Computed values

Task: estimate the AM05 result for SrBa3Se3Te (Pmmm) (remark: doubtful: it includes the strain energy of another functional's geometry).
Answer: E_mix (ref. Ba4Se3Te and Sr4Se3Te, both Pmmm) 14.15 meV atom⁻¹